{"compound": "TaCl4(NiPr2) → TaCl4 + NiPr2 (gas phase)", "method": "PBE0-D3(BJ)//ωB97X-D3(BJ)", "remark": "not checked against measurements", "bond dissociation energy at 0 K [eV]": 3.22}
{"compound": "ordered Hf0.5Zr0.5O2", "space_group": "Pc", "system": "V_{O}-Ta_{Hf} complex, polar orthorhombic phase, Hf and Zr in alternate (001) planes, charge +1, on the O site with 2 Hf at 2.13 to 2.25 Å and 2 Zr at 2.13 to 2.26 Å", "method": "r²SCAN", "Bader effective charge of an individual O atom at a distance of 4.5 Å from the defect center [e]": -1.32}
{"compound": "hexagonal lanthanum oxide", "space_group": "P-3m1", "system": "point defect Hf_{La}, charge +1, on the O site with 4 La at 2.37 to 2.45 Å, atom: O with 4 La at 2.30 to 2.57 Å and 3 O at 2.85 to 2.87 Å, part of the defect", "method": "HSE06 ΔSCF on r2SCAN geometries", "remark": "such values missed their lab check", "O 1s binding energy minus its site-averaged value in the defect-free lattice [eV]": -0.02}
{"compound": "one Al atom adsorbed on the Au(111) slab with an applied equibiaxial tensile strain of 1.5%", "method": "r2SCAN+rVV10", "remark": "this method missed its lab check on metal adatoms; the adatom is metastable, as it's lower once it enters or rearranges the surface", "adsorption energy referenced to the isolated gas-phase atom (negative if bound) [eV]": -3.691}
{"compound": "gaseous Cu(nacnac)(CNMe)", "system": "name: (N,N'-dimethyl-2,4-pentanediiminato)(methyl isocyanide)copper", "method": "ωB97M-V//ωB97X-D3(BJ)", "energy of the relaxed cation relative to the cation at the neutral geometry [eV]": -0.11}
{"compound": "non-crystalline MgAl2O4", "system": "one Ar atom, at one cell's bottleneck, in a ring of 3 Al, 3 Mg and 6 O atoms, centred 1.5 Å from the nearest atom of the undisturbed glass, closest contact Ar to Mg 2.57 Å, at the transition state", "method": "r2SCAN+rVV10", "remark": "a learned potential made the glass; bonds of the glass change", "Ar Bader charge [e]": -0.06, "largest atomic displacement u_max (glass atoms only) [Å]": 1.13, "strain energy E_strain of the host glass [eV]": 3.24}
{"compound": "4H-SiC", "space_group": "P63mc", "system": "Si on C's site next to a vacancy of C, on the hexagonal site of C and the quasi-cubic site of C, net spin 0 μB at charge 0 and 1 μB at charge -1", "method": "r²SCAN", "remark": "such barriers missed their lab check, and real ones can be far lower", "Eb,n (classical, CC diagram, q = 0 before capture) [eV]": 0.01, "electron capture barrier from Marcus theory (initial charge state 0) [eV]": 0.01, "Eb (Marcus), hole capture, q = -1 [eV]": 1.60}
{"compound": "gas-phase ligand exchange via proton transfer ZrCl4 + (CH3)3CNH2 → Zr((CH3)3CNH)Cl3 + HCl", "method": "ωB97X-D3(BJ)", "Zr-N distance (new bond, first product) [Å]": 1.98, "Mayer bond order of the new Zr-N bond in the first product": 1.13, "Zr Hirshfeld charge (first product) [e]": 0.63, "length of the newly formed H–Cl bond in the second product [Å]": 1.28, "BO_Mayer(H–Cl) of the new bond in product 2": 0.99}
{"compound": "H3O⁺-promoted hydrolysis of the Si–O bond in the Al silicate model cluster SiF3-OAl(OH)2(H2O) in water", "system": "3 further explicit waters, etchant at 1 mol/L, associative path", "method": "LC-ωPBE-D3(BJ)/SMD//B3LYP-D4", "remark": "this method missed its lab check; includes the metal's uptake of water; the metal may hold too few waters; forms with a further bridge, which can be much lower, were left out", "Gibbs free energy of association of the separated reactants into the reactant complex at 25 °C [kJ/mol]": -22.3, "free energy of TS1 (Si–O formation with H transfer) relative to the isolated reactants at 25 °C [kJ/mol]": -6.3, "Gibbs energy change from the separated reactants to the first intermediate (adduct) at 25 °C [kJ/mol]": -19.8, "ΔG(separated reactants → TS2) at 25 °C with 2 H transfers in TS2 [kJ/mol]": 8.3, "ΔG(IM2) relative to isolated reactants (adduct, T = 25 °C) [kJ/mol]": -8.3, "TS3 free energy vs. free reactants (H transfer with Si-O bond rupture, 25 °C) [kJ/mol]": 21.2}
{"compound": "(2×1) Si(001) with H termination everywhere else", "system": "band of the Si-C stretch of CH3 bonded to Si (one mode per cell) at the reacting site after the step SiH3CH3(g) → SiH3* + CH3* (at the two atoms of one dimer (bare Si and bare Si)), 2.4 nm² cell", "method": "rev-vdW-DF2", "remark": "the product may have lower forms", "⟨d⟩ of the stretching bonds [Å]": 1.909}
{"compound": "gas-phase dissociative ionization e⁻ + SiF3(iPr-amd) → SiF3⁺ + iPr-amd + 2 e⁻", "system": "iPr-amd: N,N'-diisopropylacetamidinato", "method": "PBE0-D3(BJ)//ωB97X-D3(BJ)", "remark": "not checked against measurements", "0 K thermochemical threshold energy [eV]": 13.87}
{"compound": "cubic Rh (rhodium)", "space_group": "Fm-3m", "system": "(13 11 -1) facet, unreconstructed, vicinal to (110)", "method": "RPBE on rescaled PBEsol geometries", "remark": "not checked against measurements", "surface formation energy [J m⁻²]": 2.2}
{"compound": "gaseous BiPh3", "system": "name: triphenylbismuth", "method": "binary-encounter-Bethe (BEB) theory on G0W0 levels//ωB97X-D3(BJ)", "remark": "not checked against measurements", "electron energy at the ionization cross section maximum [eV]": 68}
{"compound": "GaN(0001) with 0.75 ML F (three per four top-layer Ga atoms)", "system": "recoil ejection of F from the surface, kick along the outward normal to the F atom, which has 1 F-Ga bond to the surface and is outermost, 1.05 nm² cell at 0 K, one trajectory after a recoil of 5.735 eV", "method": "r2SCAN molecular dynamics", "local magnetic moment in the atomic spheres of the F at 7.38 fs [μ_B]": 0.00, "local magnetic moment in the atomic spheres of the F at 16.32 fs [μ_B]": 0.00, "local magnetic moment in the atomic spheres of the F at 25.64 fs [μ_B]": 0.00, "local magnetic moment in the atomic spheres of the F at 39.69 fs [μ_B]": 0.42, "local magnetic moment in the atomic spheres of the F at 56.3 fs [μ_B]": 0.51}
{"compound": "amorphous In-Ga-Zn oxide (In:Ga:Zn = 1:3:2)", "system": "Zn atom (bonded to 4 O; 3.09 Å from the defect) at an O vacancy holding one H (charge -1; as H on metal; the missing O was bonded to 2 Ga and 2 Zn; nearest metals Ga at 1.8 Å, Zn at 2.2 Å, Ga at 2.4 Å, Zn at 3.3 Å and Ga at 3.6 Å)", "method": "HSE06 on r2SCAN geometries", "remark": "such values missed their lab check; a learned potential made the glass; metals trap two of the electrons, and in HSE06 such forms are almost never as stable as charge +1", "⁶⁷Zn quadrupolar coupling constant C_Q [MHz]": 22.6}
{"compound": "RuCp2 adsorbed on Al/Ru-terminated RuAl(110)", "method": "r2SCAN+rVV10//rev-vdW-DF2", "remark": "the same calculation in rev-vdW-DF2 missed its lab check on binding energies; the slab's lower magnetic state isn't used", "harmonic Gibbs free energy of adsorption at 10 Pa and 200 °C [eV]": 0.20, "harmonic Gibbs free energy of adsorption at 10 Pa and 300 °C [eV]": 0.45, "harmonic Gibbs free energy of adsorption at 10 Pa and 400 °C [eV]": 0.70}
{"compound": "SiO2(101) (α-cristobalite, 4.9 single silanols/nm²)", "system": "reaction O-Al(OMe)2* + H2O → O-Al(OH)(OMe)* + MeOH (co-reactant's ligand exchange; following O-H* + Al(OMe)3 → O-Al(OMe)2* + MeOH; the grafted Al is bonded to one O and one OH of the surface), 1.63 nm² cell", "method": "r2SCAN+rVV10", "vacuum-referenced highest occupied level of the reacted slab once any volatile product has desorbed [eV]": -7.33, "lowest unoccupied eigenvalue of the final-state slab (E_vac = 0, any gas-phase product removed) [eV]": -1.89, "outward dipole of the supercell after the reaction and removal of any gaseous by-product, minus that of the pre-reaction surface [e Å]": -0.07}
{"compound": "bare amorphous HfO2", "system": "surface O atom (bonded to 2 Hf, and to Si of the adsorbate; 0.4 Å below the adsorbate-free surface's top heavy atom) beside reacted SiMe3Cl (split into C3H9Si (on O) and Cl (on Hf)), coverage 0.84 per nm²", "method": "HSE06 ΔSCF on r2SCAN+rVV10 geometries", "remark": "its lab check passed, but had no case like this; one small patch, and a learned potential made the glass; other products may be lower", "BE(O 1s) relative to E_vac of the surface prior to adsorption (single-line experimental calibration) [eV]": 536.23, "O 1s relative binding energy (substrate line set to zero) [eV]": 0.61}
{"compound": "monoclinic zirconia", "space_group": "P2_1/c", "system": "Nb_{Zr}-C_{O} complex, in its lowest form at each charge", "method": "DD-r2SCAN", "remark": "not checked against measurements", "relaxation volume at charge +3, Fermi level at the top of the valence band [Å3]": -0.4, "relaxation volume for q = +3, EF at the CBM [Å3]": 0.5, "linear strain dependence of the formation energy under in-plane biaxial tension on (001), defect charge +3, Fermi level pinned at the valence band edge [meV/%]": 33, "dE_f/dε (uniaxial stress ∥ [100], tensile ε > 0, q = +3, EF = E_VBM) [meV/%]": 45}
{"compound": "antipolar orthorhombic Pbca ZrO2 with a lanthanum cation fraction of 6.25% and a compensating oxygen-vacancy concentration of 1.56% of O sites", "system": "clamped to the polar phase's (001) plane at 0% biaxial strain, in its own lowest orientation, one quasi-random Zr30La2O63 cell", "method": "GGA-PBEsol", "remark": "not checked against measurements", "energy difference from the polar Pca2_1 film, E − E_film(Pca2_1) [meV per formula unit]": -3.1}
{"compound": "wurtzite ZnO", "space_group": "P63mc", "system": "Pd on Zn's site, charge +1, spin 3/2, about C3v symmetry, nucleus: Zn with 4 O at 1.95 to 2.01 Å, 3.3 Å from the atom with the most spin, mean of 6 alike", "method": "DD-PBE0 on HSE06 geometries", "remark": "the isotropic part lacks core polarization", "⁶⁷Zn Fermi contact parameter a [MHz]": -1.89, "axial hyperfine parameter b(⁶⁷Zn) (where A∥ = a + 2b) [MHz]": -0.33}
{"compound": "gaseous Pt(CO)2(NH3)", "system": "name: amminedicarbonylplatinum", "method": "G0W0@ωB97X-D3(BJ)//ωB97X-D3(BJ)", "remark": "not checked against measurements", "binding energy of occupied level 13 counted down from the HOMO, degenerate levels counted once [eV]": 34.1}
{"compound": "N on O's site near the interface of SiO2 on Si3N4", "system": "1.4 Å into the amorphous SiO2 from interface 2, at a site bonded to 2 Si", "method": "HSE", "remark": "one site in one model; shallow levels aren't counted", "most stable defect charge state with the Fermi energy at the amorphous Si3N4 valence-band edge [e]": 1, "defect charge state with the Fermi level at the conduction band edge of amorphous Si3N4 [e]": -1}
{"compound": "amorphous indium-gallium oxide (1:1 In:Ga)", "system": "O atom (bonded to 3 In and 1 Ga; 3.34 Å from the defect) at an O vacancy holding one H (charge +1; as H on metal; the missing O was bonded to 3 In and 1 Ga; nearest metals In at 2.0 Å, In at 2.1 Å, Ga at 2.4 Å, In at 2.6 Å and In at 3.8 Å)", "method": "r²SCAN", "remark": "such values missed their lab check; a learned potential made the glass; the sign means little, as η is near 1", "¹⁷O NMR quadrupolar coupling parameter C_Q [MHz]": 2.46, "quadrupole asymmetry parameter η": 0.99}